Calculated properties

DFT-PBEsol run on trigonal Al3AsP2(11-20) slab (space group P3m1, No. 156), 7.8 Å thin film finished: E_vac − E_VBM = 5.62 eV
HSE06@PBE run on scheelite-type O4PbW(001) slab (space group I4_1/a, No. 88), 5.8 Å thin film (remark: doubtful: the step to a band edge, which was taken from another method's bands, may not hold here) finished: E_vac − E_VBM = 6.76 eV
vdW-DF-cx run on thorite (O4SiTh), (110) facet, 12.6 Å thin film finished: E_vac − E_VBM = 7.12 eV
vdW-DF-C09 run on GaP, (110)-oriented film, thickness ≈ 8 Å finished: E_vac − E_VBM = 5.33 eV
TPSS run on monoclinic GaInO3(001) slab (space group C2/m, No. 12), 11.8 Å thin film finished: E_vac − E_VBM = 6.52 eV
HSEsol run on rhombohedral BaBrPYb(11-20) slab (space group R3m, No. 160), 6.7 Å thin film (remark: 4f levels left out) finished: E_vac − E_VBM = 3.52 eV
HSE03 run on cotunnite-type BaF2(001) slab, 4.0 Å thin film finished: E_vac − E_VBM = 8.96 eV
DFT (r2SCAN) run on CdZn3S4, (11-20) film, about 8 Å thick (on the ordered crystal's own axes), with Se for the outermost S finished: E_vac − E_VBM = 6.39 eV
PBEsol+D3(BJ) run on ordered Mg0.5Hg0.5Br2, 2D sheet finished: E_vac − E_VBM = 6.90 eV
BLYP run on hexagonal Al2BaP2(11-20) slab (space group P6_3/mmc, No. 194), 7.9 Å thin film finished: E_vac − E_VBM = 2.50 eV
DFT-PBE run on wurtzite InSb(11-20) slab, 7.0 Å thin film finished: E_vac − E_VBM = 4.91 eV [lab value: InSb (F-43m): ionisation energy = 4.9 eV]
DFT (r2SCAN) run on rhombohedral ordered Ga0.2Al0.8Sb(11-20) slab (space group R3m, No. 160), 8.7 Å thin film finished: E_vac − E_VBM = 5.02 eV
PBE+D3(BJ) run on trigonal AlAs3Ga2(11-20) slab (space group P3m1, No. 156), 8.1 Å thin film finished: E_vac − E_VBM = 5.10 eV
optB88-vdW run on β-NaFeO2-type GeN2Zn(100) slab, 8.3 Å thin film finished: E_vac − E_VBM = 5.81 eV
HSE06@PBE run on trigonal Al2GaInN4(11-20) slab (space group P3m1, No. 156), 8.1 Å thin film finished: E_vac − E_VBM = 6.20 eV
DFT (LDA) run on monoclinic MgO6Sn5 (space group Cm, No. 8), 2D sheet, 2-layer slab (remark: doubtful) finished: E_vac − E_VBM = 5.06 eV